First-principles data

compound	symmetry	system	theory	result
baddeleyite-type HfO<sub>2</sub>	-	interstitial Ta atom (Ta<sub>i</sub>), defect charge 0, electron spin 1/2, point symmetry ~C1	PBEsol on HSE06 geometries	integrated spin density summed over all Hf sites 0.36 electrons; integrated spin density summed over all O sites 0.29 electrons; integrated spin density summed over all Ta sites 0.35 electrons
HfSiO<sub>4</sub>	I4<sub>1</sub>/amd, #141	vacancy–N defect pair (V<sub>O</sub>–N<sub>O</sub>), net charge +2, electron spin 1/2, roughly Cs local symmetry	PBEsol on HSE06 geometries	integrated spin density summed over all Hf sites -0.01 electrons; integrated spin density summed over all N sites 0.79 electrons; integrated spin density summed over all O sites 0.21 electrons; integrated spin density summed over all Si sites 0.01 electrons
HfZrO<sub>4</sub>	Pc, #7	interstitial N atom (N<sub>i</sub>), polar orthorhombic phase, alternating Hf/Zr (001) layers, charge state +2, S = 1/2, approximately C1 symmetry	HSE06	integrated spin density summed over all Hf sites 0.03 electrons; integrated spin density summed over all N sites 0.58 electrons; integrated spin density summed over all O sites 0.39 electrons; integrated spin density summed over all Zr sites 0.00 electrons